First-principles data

AM05 gives Zr2AuAg (space group P4/mmm) an energy of formation of -0.28 eV per atom. PET-MAD-S 1.6 (machine-learned potential) predicts that RbK2NaCl4 (space group P2/m) has an energy of formation of -2.18 eV per atom. PET-OMat-S (machine-learned potential) gives BeZnGe2P2As2 (space group P1) an energy of formation of -0.20 eV per atom. r²SCAN gives La3GaO (space group Pm-3m) an energy of formation of -1.53 eV per atom. PBEsol+D3 predicts that Zn2SeTe (space group P3m1) has an energy of formation of -0.47 eV per atom. HSE gives Y3NiZn2Al3 (space group P-62m) (remark: doubtful: it includes the strain energy of another functional's geometry) an energy of formation of -0.59 eV per atom. vdW-DF3-opt1 gives SrAlSiP3 (space group P2_1) (remark: doubtful: it includes the strain energy of another functional's geometry) an energy of formation of -0.63 eV per atom. GGA-PBEsol gives SrCaSe4 (space group P2/c) an energy of formation of -1.30 eV per atom. HSE gives Pt2CoAl (space group P4/mmm) an energy of formation of -0.86 eV per atom. HSE predicts that Sr2NiZnN (space group P4/mmm) has an energy of formation of -0.24 eV per atom. r2SCAN+SOC gives In4GaAs5 (space group I-4) an energy of formation of -0.40 eV per atom. PET-MAD-S 1.6 (machine-learned potential) predicts that Cd3Zn3S4Se2 (space group P3m1) has an energy of formation of -0.86 eV per atom. r²SCAN predicts that LaMnFeSn2 (space group I-4m2) (remark: not the ground state) has an energy of formation of -0.33 eV per atom. HSE gives CuGe2As3 (space group Imm2) an energy of formation of -0.08 eV per atom. r2SCAN+D3(BJ)-ATM+SOC predicts that CsLiAgCl2I (space group P21) (remark: doubtful: it includes the strain energy of another functional's geometry) has an energy of formation of -1.56 eV per atom. r²SCAN gives Cu2Pb3GeAs6 (space group P1) an energy of formation of 0.01 eV per atom. rVV10 gives LuBi3O4Br4 (space group I4mm) an energy of formation of -1.79 eV per atom. r²SCAN predicts that HfTiMnRu (space group P4mm) has an energy of formation of -0.44 eV per atom. r2SCAN+D3(BJ) gives Pd4Al3 (space group Immm) an energy of formation of -0.75 eV per atom. DFT-LDA predicts that Ti2GeSi3 (space group C2) (remark: doubtful: it includes the strain energy of another functional's geometry) has an energy of formation of -0.60 eV per atom. PET-OMat-S (machine-learned potential) gives CaMgYZn (space group P4mm) (remark: doubtful: it relaxed to a cell whose proportions differ from the given one's by over 8%) an energy of formation of -0.20 eV per atom. r2SCAN+D3(BJ) gives SrMgAgSn2 (space group I-4m2) an energy of formation of -0.48 eV per atom. PET-OMat-S (machine-learned potential) predicts that Ti3MoNi2 (space group P4/mmm) has an energy of formation of -0.31 eV per atom. GGA-PBEsol gives Hf4CuGeN2 (space group P-6m2) an energy of formation of -1.08 eV per atom. DFT-LDA predicts that NaBrF2 (space group P63/mmc) (remark: doubtful: it includes the strain energy of another functional's geometry) has an energy of formation of -1.93 eV per atom. r2SCAN+D3(BJ) predicts that MgAg2GeS4 (space group I-42m) has an energy of formation of -0.68 eV per atom. AM05 predicts that AlPt2Si2 (space group C2/m) has an energy of formation of -0.60 eV per atom. PET-MAD-S 1.6 (machine-learned potential) predicts that CdZn3Se2STe (space group Cm) has an energy of formation of -0.77 eV per atom. HSE gives In3YSb2Se6 (space group Cm) an energy of formation of -0.67 eV per atom. PET-OMat-S (machine-learned potential) gives RhPt2Zn4 (space group I4/mmm) (remark: doubtful: it relaxed to a cell whose proportions differ from the given one's by over 8%) an energy of formation of -0.47 eV per atom. vdW-DF-cx predicts that MgZn3S4 (space group P3m1) has an energy of formation of -1.14 eV per atom. optB88-vdW predicts that TiCr2Mn (space group F-43m) has an energy of formation of -0.10 eV per atom.